compound; symmetry; case; method; remark; result
AlGaSb₂; I4̄2d; -; r2SCAN+rVV10 and r2SCAN; signs depend on the cell's orientation; "piezoelectric strain coefficient d14 -3.4 pC/N; piezoelectric strain coefficient d36 -3.7 pC/N"
BiLuO₄; P2₁/c; holes; r2SCAN + SOC; "The undoped crystal's own electrons and holes change the coefficient by 10 μV/K or more up to 10¹⁹ per cm³ at 900 K, and the second set's often at heavier doping and lower temperature too. Those values, of which some even have their sign reversed, hang on the gap, and on giving electrons and holes the same relaxation time. r2SCAN usually makes a gap too narrow. HSE06 gives these bands a gap of 2.15 eV; The holes are so heavy that they may hop rather than move in bands, which the calculation assumes"; "(PF/τ)_max (300 K) 7.9 ×10¹⁰ W/(m K² s); (PF/τ)_max (600 K) 12 ×10¹⁰ W/(m K² s); (PF/τ)_max (900 K) 12 ×10¹⁰ W/(m K² s)"
GaSO₄F; P1̄; -; r²SCAN; -; "optical permittivity ε_opt 2.62; ionic contribution to the dielectric constant 3.99; RI 1.62; birefringence Δn 0.056; reflectivity below the band gap 0.056; electronic polarisability 6.71 Å³ per formula unit"
Zn₂Ba₂O₂TeSe; P3m1; -; HSE06 + SOC; -; undoped Seebeck coefficient at 900 K in the density-of-states scattering model -548 μV/K
Hf₂N₂S; P3̄m1; holes; HSE06 + SOC; -; "S (600 K, doping 1e+18 cm⁻³) 487 μV/K; S (600 K, doping 1e+19 cm⁻³) 292 μV/K; S (600 K, doping 1e+20 cm⁻³) 126 μV/K"
ferroelectric TaLiO₃; -; holes; r2SCAN + SOC; -; "(PF/τ)_max (300 K) 24 ×10¹⁰ W/(m K² s); (PF/τ)_max (600 K) 37 ×10¹⁰ W/(m K² s); (PF/τ)_max (900 K) 42 ×10¹⁰ W/(m K² s)"
Hg₂P₂O₇·2H₂O; P1̄; holes; r2SCAN + SOC; The holes are so heavy that they may hop rather than move in bands, which the calculation assumes; "S (900 K, doping 1e+18 cm⁻³) 794 μV/K; S (900 K, doping 1e+19 cm⁻³) 595 μV/K; S (900 K, doping 1e+20 cm⁻³) 397 μV/K; S (900 K, doping 1e+21 cm⁻³) 195 μV/K"
CsNbP₂O₈; C2/m; holes; r2SCAN + SOC; The holes are so heavy that they may hop rather than move in bands, which the calculation assumes; "(PF/τ)_max (300 K) 7.8 ×10¹⁰ W/(m K² s); (PF/τ)_max (600 K) 9.8 ×10¹⁰ W/(m K² s); (PF/τ)_max (900 K) 11 ×10¹⁰ W/(m K² s)"
Ag₃Gd₂CsSe₅; Cmcm; -; r2SCAN+rVV10; -; "Cs phonon band center 63 cm^-1; Ag phonon band center 80 cm^-1; Gd phonon band center 98 cm^-1; Se phonon band center 139 cm^-1"
Ca₂SiSe₄; Ama2; at 300 K; r2SCAN+rVV10; -; "a-axis lattice thermal conductivity 0.49 W m⁻¹ K⁻¹; lattice thermal conductivity along [010] 0.51 W m⁻¹ K⁻¹; κph ∥ c 0.59 W m⁻¹ K⁻¹"
Cs2ZrSe3; Cmcm; electrons; r2SCAN + SOC; -; "S (600 K, doping 1e+18 cm⁻³) -647 μV/K; S (600 K, doping 1e+19 cm⁻³) -449 μV/K; S (600 K, doping 1e+20 cm⁻³) -252 μV/K; S (600 K, doping 1e+21 cm⁻³) -48 μV/K"
Sr₃P₁₄; P2₁/c; at 300 K; r²SCAN; -; "phonon frequency below which 50% of the heat is carried 38 cm^-1; phonon frequency below which 90% of the heat is carried 99 cm^-1"
Ag₂Ba₂AsP; P6̄m2; -; HSE06 + SOC; -; "ratio of electrical conductivity to relaxation time at 600 K without doping 0.0050 ×10¹⁸ per Ω m s; ratio of electrical conductivity to relaxation time at 900 K without doping 0.11 ×10¹⁸ per Ω m s"
Pt4Si; P4/nmm; -; r²SCAN; -; ħω_max 52 meV
CaSi₂B₂O₈; P1̄; at 300 K; r²SCAN; -; "third-order anharmonic force in classically sampled thermal configurations as a percent of the harmonic force 10; four-phonon scattering as a percentage of all scattering of heat-carrying phonons 7; Wigner coherence term as a percentage of total κL 22"
GaF₃; R3̄c; electrons in the conduction band; HSE06 + SOC; -; "(PF/τ)_max (300 K) 3.0 ×10¹⁰ W/(m K² s); (PF/τ)_max (600 K) 8.3 ×10¹⁰ W/(m K² s); (PF/τ)_max (900 K) 15 ×10¹⁰ W/(m K² s)"